Simulation summary

Compound; Space group; System; Functional; Theoretical bandgap [eV]
Li3BiSe4; No. 65; -; HSE06; 0.0
Pb3SnS2Se2; No. 25; +1.5% axial strain along [100] at fixed cross-section; HSEsol; 0.4